DFT results

At the the study of doping limits (r2SCAN, against HSE06's band edges) level, Ca6SnO8 (Fm-3m) shows an E_C − E_F at the n-type doping limit of 0.56 eV and a p-type Fermi level limit above E_v of 1.90 eV. At the the study of doping limits (r2SCAN+rVV10, against HSE06's band edges) level, rhombohedral LiGa(CO3)2 (R-3, rhombohedral) shows an E_C − E_F at the n-type doping limit of 1.58 eV and a p-type Fermi level limit above E_v of 1.51 eV. At the the study of doping limits (r2SCAN+rVV10, against HSE06's band edges) level, rhombohedral Sb2Se2S (R-3m, rhombohedral) shows an E_C − E_F at the n-type doping limit of 0.024 eV and a p-type Fermi level limit above E_v of -0.42 eV. At the the study of doping limits (r2SCAN, against HSE06's band edges) level, tetragonal zinc gallium sulfide (P-42m, tetragonal) shows an E_C − E_F at the n-type doping limit of 0.53 eV and a p-type Fermi level limit above E_v of 1.14 eV. According to the study of doping limits (r2SCAN, against HSE06's band edges), orthorhombic Cd2ZnS3 (Imm2, orthorhombic) has an E_C − E_F at the n-type doping limit of -0.61 eV and a p-type Fermi level limit above E_v of -0.07 eV. At the the study of doping limits (r2SCAN+rVV10, against HSE06's band edges) level, alpha′-digallium trisulfide (Cc, monoclinic) shows an E_C − E_F at the n-type doping limit of 0.29 eV and a p-type Fermi level limit above E_v of 0.20 eV. According to the study of doping limits (r2SCAN+rVV10, against HSE06's band edges), monoclinic ZnBe2Te3 (Cc, monoclinic) has an E_C − E_F at the n-type doping limit of 0.86 eV, a p-type Fermi level limit above E_v of -0.84 eV and a lower of the n-type and p-type doping limits of -0.84 eV. At the the study of doping limits (r2SCAN, against HSE06's band edges) level, thenardite-type cadmium orthosilicate shows an E_C − E_F at the n-type doping limit of -0.88 eV. At the the study of doping limits (r2SCAN+rVV10, against HSE06's band edges) level, Na2ThSe3 (C2/m) shows an E_C − E_F at the n-type doping limit of -0.33 eV, a p-type Fermi level limit above E_v of 0.44 eV and a larger of the doping-limit offsets E_C − E_lim(n) and E_lim(p) − E_V of 0.44 eV. According to the study of doping limits (r2SCAN+rVV10, against HSE06's band edges), monoclinic Ag2CdGeTe3Se (Cm, monoclinic) has an E_C − E_F at the n-type doping limit of 0.24 eV, a p-type Fermi level limit above E_v of 0.07 eV and a larger of the doping-limit offsets E_C − E_lim(n) and E_lim(p) − E_V of 0.24 eV. According to the study of doping limits (r2SCAN+rVV10, against HSE06's band edges), monoclinic ZnInGeAs3 (Cm, monoclinic) has an E_C − E_F at the n-type doping limit of -0.25 eV and a p-type Fermi level limit above E_v of -0.25 eV. At the the study of doping limits (r2SCAN, against HSE06's band edges) level, tetragonal Ga2SiTe (I-42d, tetragonal) shows an E_C − E_F at the n-type doping limit of 0.49 eV and a p-type Fermi level limit above E_v of 0.06 eV. At the the study of doping limits (r2SCAN+rVV10, against HSE06's band edges) level, monoclinic KCuHfTe3 (P2_1/m, monoclinic) shows an E_C − E_F at the n-type doping limit of -0.19 eV and a p-type Fermi level limit above E_v of -0.75 eV. According to the study of doping limits (r2SCAN+rVV10, against HSE06's band edges), monoclinic YSb3Se6 (P2_1/m, monoclinic) has an E_C − E_F at the n-type doping limit of 0.23 eV and a p-type Fermi level limit above E_v of 0.02 eV. According to the study of doping limits (r2SCAN+rVV10, against HSE06's band edges), tetragonal Cu2MgSiTe4 (I-42m, tetragonal) has an E_C − E_F at the n-type doping limit of 1.001 eV and a p-type Fermi level limit above E_v of -0.07 eV. According to the study of doping limits (r2SCAN, against HSE06's band edges), Sr4Zr3O10 (Pbca) has an E_C − E_F at the n-type doping limit of -0.15 eV. At the the study of doping limits (r2SCAN, against HSE06's band edges) level, hexagonal AgCuGa2O4 (P-6m2, hexagonal) shows an E_C − E_F at the n-type doping limit of 0.22 eV, a p-type Fermi level limit above E_v of -0.79 eV and a lower of the n-type and p-type doping limits of -0.79 eV. At the the study of doping limits (r2SCAN, against HSE06's band edges) level, Gd2S3-type scandium sesquioxide shows an E_C − E_F at the n-type doping limit of -0.78 eV and a p-type Fermi level limit above E_v of 1.04 eV. At the the study of doping limits (r2SCAN+rVV10, against HSE06's band edges) level, orthorhombic PbGeS2 (Pmc2_1, orthorhombic) shows an E_C − E_F at the n-type doping limit of 0.339 eV. According to the study of doping limits (r2SCAN, against HSE06's band edges), tetragonal Cu2InBSe4 (I-4, tetragonal) has an E_C − E_F at the n-type doping limit of 1.04 eV, a p-type Fermi level limit above E_v of -0.27 eV and a lower of the n-type and p-type doping limits of -0.27 eV. At the the study of doping limits (r2SCAN+rVV10, against HSE06's band edges) level, Ca5Ge2N6 (C2/c) shows an E_C − E_F at the n-type doping limit of 0.45 eV. At the the study of doping limits (r2SCAN, against HSE06's band edges) level, monoclinic Mg2Ge3O8 (C2/m, monoclinic) shows an E_C − E_F at the n-type doping limit of 0.81 eV and a p-type Fermi level limit above E_v of 1.71 eV. According to the study of doping limits (r2SCAN, against HSE06's band edges), La2O(CN2)2 (C2/c) has an E_C − E_F at the n-type doping limit of 1.49 eV and a p-type Fermi level limit above E_v of 2.28 eV. At the the study of doping limits (r2SCAN+rVV10, against HSE06's band edges) level, orthorhombic copper cadmium germanium sulfide shows an E_C − E_F at the n-type doping limit of 0.68 eV and a p-type Fermi level limit above E_v of 0.13 eV. At the the study of doping limits (r2SCAN, against HSE06's band edges) level, trigonal LaTiSbO6 (P312, trigonal) shows an E_C − E_F at the n-type doping limit of 1.19 eV and a p-type Fermi level limit above E_v of 3.09 eV. According to the study of doping limits (r2SCAN+rVV10, against HSE06's band edges), rhombohedral magnesium thioindate (R-3m, rhombohedral) has an E_C − E_F at the n-type doping limit of -0.114 eV and a p-type Fermi level limit above E_v of 1.35 eV. At the the study of doping limits (r2SCAN, against HSE06's band edges) level, LaCuOTe (P4/nmm) shows an E_C − E_F at the n-type doping limit of 1.80 eV and a p-type Fermi level limit above E_v of -0.80 eV. According to the study of doping limits (r2SCAN, against HSE06's band edges), orthorhombic Sc2TiO5 (Pnma, orthorhombic) has an E_C − E_F at the n-type doping limit of 0.78 eV and a p-type Fermi level limit above E_v of 1.71 eV. According to the study of doping limits (r2SCAN+rVV10, against HSE06's band edges), tetragonal CuInGeSe4 (I-4, tetragonal) has an E_C − E_F at the n-type doping limit of 0.70 eV and a p-type Fermi level limit above E_v of 0.21 eV. According to the study of doping limits (r2SCAN+rVV10, against HSE06's band edges), tetragonal AgCuHgGeTe4 (I-4, tetragonal) has an E_C − E_F at the n-type doping limit of -0.08 eV and a p-type Fermi level limit above E_v of -0.05 eV. At the the study of doping limits (r2SCAN+rVV10, against HSE06's band edges) level, Pd3P2S8 (P-3m1) shows an E_C − E_F at the n-type doping limit of 0.20 eV. At the the study of doping limits (r2SCAN, against HSE06's band edges) level, SrCu2SnSe4 (I-4) shows an E_C − E_F at the n-type doping limit of 0.91 eV, a p-type Fermi level limit above E_v of 0.94 eV and a lower of the n-type and p-type doping limits of 0.91 eV.